Calculated properties

1. TiPtNi2Ge2 (space group P4mm): PBEsol+DMFT largest persistent d-electron local moment in the paramagnet 0.272 μ_B, highest instantaneous on-site magnetic moment of the d electrons 1.643 μ_B, quasiparticle mass enhancement 1.293
2. TaMnSe5 (space group #11), uniaxially strained by +1.5% along [010]: r2SCAN+rVV10 (remark: not the ground state) theoretical band-gap energy 0.00 eV
3. CoPtPdCu (space group #99), 120° magnetic spiral: DFT (PBEsol) (remark: doubtful) total energy relative to the calculation initialised with parallel magnetic moments 219.7 meV per Co atom
4. NbCo3Ge2 (space group P63/mmc): DFT-LDA theoretical band-gap energy 0.00 eV
5. In4P2AsSb (space group P3m1): optPBE-vdW (remark: without LO-TO splitting) top zone-centre optical mode 291 1/cm
6. Sc3FeGa3Ge2 (space group P-62m), -2% biaxial strain in the (10-10) plane: DFT (PBEsol) V/N 16.2 Å³ per atom
7. Ni3Pd (space group I4/mmm): r2SCAN meta-GGA transverse elastic wave velocity in the polycrystal 2.949 km/s, Debye temperature ΘD from the average sound velocity 432.2 K
8. t-Se, [11-20]–[0001] shear strain: +3%: r2SCAN+D3(BJ) (remark: doubtful: it relaxed to a cell whose proportions differ from the given one's by over 8%) directionally averaged hole effective mass (harmonic mean) 0.338 m₀, median energy of optical excitations 3.390 eV, strain-induced change in total energy 1.675 meV/atom, shear stress component 0.656 GPa [lab value: unstrained Se (trigonal, P3121): hole mass 1.4 m_e (density-of-states)]
9. TaNb2Cr2N5 (space group Imm2), at 15 GPa: HLE17 DOS within ~0.2 eV of EF 0.413 states/eV per atom, DOS spin polarization near EF 8.50 %, maximum local spin moment 3.244 μ_B
10. Mg2Cd2S3Se (space group R-3m): SevenNet-0 (machine-learned potential) V/N 20.0 Å³ per atom
11. K2LiAgPbO4 (space group #8), cell parameters taken from K2NaLiPbO4: r2SCAN meta-GGA (remark: doubtful) directionally averaged hole effective mass (harmonic mean) 5.316 m₀
12. Ag2HfSSe2 (space group #12): DFT (PBEsol) ΔEf -0.69 eV atom⁻¹
13. Ti2SnN (space group #194), (0001) biaxial strain, ε = +2%: r2SCAN meta-GGA DOS within ~0.2 eV of EF 0.693 states/eV per atom, strain-induced change in total energy 8.174 meV/atom, mean in-plane stress σ∥ (positive = tensile) 5.007 GPa
14. HfTiP (space group #189): r2SCAN meta-GGA lattice parameter a 6.770 angstrom, lattice constant c 3.618 angstrom, calculated density 8.925 g/cm3, mean nearest-neighbour distance 2.584 angstrom, d_min(Hf–first shell) 2.733 angstrom, maximum first-shell bond length around hafnium 3.019 angstrom
15. CO2 (space group #15): r2SCAN+D3(BJ) (remark: doubtful) lattice parameter a 6.101 angstrom, lattice constant c 5.028 angstrom
16. Ti2Rh4NiPd (space group #65): DFT (PBEsol) ΔEf -0.60 eV atom⁻¹
17. ZrMo2Se2Te4 (space group P3m1): HSE06 hybrid DFT theoretical band-gap energy 0.00 eV
18. Ba2RuZnN (space group #123): r2SCAN meta-GGA bulk modulus B 60 GPa
19. MoIrCo5Al (space group #38), (100) biaxial strain, ε = -1.5%: r2SCAN meta-GGA (remark: doubtful: the average over energy may be far from the value at the Fermi level itself, and can even change the other way) DOS within ~0.2 eV of EF 1.083 states/eV per atom
20. Na2Li2TiS2O2 (space group #12), P = 16 GPa: r2SCAN meta-GGA lattice parameter a 10.96 angstrom, b lattice parameter 3.123 angstrom, lattice constant c 7.358 angstrom, calculated density 3.274 g/cm3, mean nearest-neighbour distance 2.013 angstrom, d_min(O–first shell) 1.782 angstrom
21. KCu3S2 (space group R-3m): vdW-DF-C09 ΔEf -0.48 eV atom⁻¹
22. NiAs-type AlAs, uniaxially strained by +2% along [0001]: DFT (PBEsol) (remark: doubtful) strain-induced change in total energy 2.056 meV/atom
23. MgCdZn4O6 (space group #143), (0001) biaxial strain, ε = +1.5%: r2SCAN meta-GGA theoretical direct band gap 1.379 eV
24. Ti2MnIr2PdAl2 (space group #115): DFT (PBEsol) V/N 13.7 Å³ per atom
25. ReWCr10 (space group #2), (001) biaxial strain, ε = +3%: HSE06 hybrid DFT theoretical band-gap energy 0.00 eV
26. Hf2Ir2Co2InGa (space group #115), (001) biaxial strain, ε = +2%: DFT-LDA theoretical band-gap energy 0.00 eV
27. C12H12N2Te2 (space group #2): PET-OMat-S+D3(BJ) (machine-learned potential) minimum optical phonon frequency ω_min at the Γ point (imaginary modes negative) 51.30 1/cm
28. LiNbS3 (space group #38): PET-OMAD-S (machine-learned potential) V/N 22.7 Å³ per atom
29. Cr3C2 (space group Cmcm), +1% biaxial strain in the (001) plane: r2SCAN meta-GGA DOS within ~0.2 eV of EF 0.690 states/eV per atom, strain-induced change in total energy 3.003 meV/atom, mean in-plane stress σ∥ (positive = tensile) 5.584 GPa
30. Re3ZrS4Te4 (space group #160): DFT (PBEsol) ΔEf -0.58 eV atom⁻¹
31. PtPdSn4 (space group #123): r2SCAN meta-GGA DOS within ~0.2 eV of EF 0.326 states/eV per atom
32. CoTeO (space group #129): PBEsol+DMFT largest persistent d-electron local moment in the paramagnet 0.786 μ_B, highest instantaneous on-site magnetic moment of the d electrons 1.643 μ_B, quasiparticle mass enhancement 2.099